DFT results

## hydrogen interstitial (H_i) in low-density amorphous InGaZnO4, density 5.24 g/cc, N = 168 atoms, sample 2, E_F − E_CBM = 0, with respect to ½H2
HSE06 (relaxed in HSE06) results
remark: a learned potential made the glass; not checked against measurements
E_f at the most stable site (q = +1): -0.70 eV
most-stable-site formation energy (charge -1, only hydridic H counted at -1): 0.62 eV
lowest formation energy over all sites for a hydroxyl next to two trapped electrons at charge -1: 0.00 eV

## interstitial H in amorphous In-Zn oxide (In:Zn = 1:2), 156-atom sample no. 4, Fermi level at the conduction band minimum, against ½H2
HSE06 results
remark: a learned potential made the glass; not checked against measurements; includes a lasting rearrangement of the glass
lowest formation energy over all sites for a hydroxyl next to two trapped electrons at charge -1: 0.36 eV

## interstitial H in amorphous In-Ga-Zn oxide (In:Ga:Zn = 4:2:3), mean over samples, Fermi level at the conduction band minimum, against ½H2
r2SCAN results
remark: a learned potential made the glass; not checked against measurements
E_f at the most stable site (q = +1): -1.48 eV
most-stable-site formation energy (charge -1, only hydridic H counted at -1): 0.74 eV

## oxygen vacancy in amorphous In–Ga–O (In:Ga = 3:1), N = 180 atoms, sample 8, E_F − E_CBM = 0, with respect to ½O2
DD-PBE0 results
remark: a learned potential made the glass; not checked against measurements
E_f at the most stable site (q = 0): 2.29 eV

## an O vacancy in amorphous In-Ga-Zn oxide (In:Ga:Zn = 1:4:1), 174-atom sample no. 1, Fermi level at the conduction band minimum, against ½O2
DD-PBE0 results
remark: a learned potential made the glass; not checked against measurements; corrected for the glass's own relaxation
E_f at the most stable site (q = 0): 2.80 eV

## oxygen vacancy in amorphous In–Zn–O (In:Zn = 5:1), N = 174 atoms, sample 5, E_F − E_CBM = 0, with respect to ½O2
DD-PBE0 results
remark: a learned potential made the glass; not checked against measurements
E_f at the most stable site (q = 0): 2.21 eV

## an O vacancy in amorphous In-Ga-Zn oxide (In:Ga:Zn = 2:1:2), 161-atom sample no. 2, Fermi level at the conduction band minimum, against ½O2
r2SCAN results
remark: a learned potential made the glass; not checked against measurements
E_f at the most stable site (q = +2): 1.59 eV
E_f at the most stable site (q = 0): 2.35 eV

## an O vacancy in amorphous Ga2O3, mean over samples, Fermi level at the conduction band minimum, against ½O2
HSE06 (relaxed in HSE06) results
remark: a learned potential made the glass; not checked against measurements
E_f at the most stable site (q = +2): 3.53 eV
E_f at the most stable site (q = 0): 2.85 eV

## oxygen vacancy in amorphous Ga–Zn–O (Ga:Zn = 1:5), N = 150 atoms, sample 4, E_F − E_CBM = 0, with respect to ½O2
r2SCAN results
remark: a learned potential made the glass; not checked against measurements
E_f at the most stable site (q = +2): 2.80 eV
E_f at the most stable site (q = 0): 3.00 eV

## oxygen vacancy in amorphous In–Ga–O (In:Ga = 1:5), N = 180 atoms, sample 6, E_F − E_CBM = 0, with respect to ½O2
DD-PBE0 results
remark: a learned potential made the glass; not checked against measurements; corrected for the glass's own relaxation
E_f at the most stable site (q = +2): 3.80 eV

## an O vacancy in amorphous In-Ga-Zn oxide (In:Ga:Zn = 5:1:6), 162-atom sample no. 7, Fermi level at the conduction band minimum, against ½O2
HISS results
remark: a learned potential made the glass; not checked against measurements
E_f at the most stable site (q = 0): 2.59 eV

## H interstitial in 2:1:1 (In:Ga:Zn) amorphous In-Ga-Zn oxide, N = 171 atoms, sample 5, E_F − E_CBM = 0, with respect to ½H2
r2SCAN results
remark: a learned potential made the glass; not checked against measurements; the trap may ionise in a larger cell; includes a lasting rearrangement of the glass
lowest formation energy over all sites for a hydroxyl next to two trapped electrons at charge -1: 0.26 eV